Q: What does r2SCAN+rVV10 give for PmSeCl (No. 11)?
A: The electron mass (at 19° from [10−1]) is 0.96 m_e, the electron mass (along b) is 1.3 m_e and the electron mass (at 4° from [101]) is 1.6 m_e.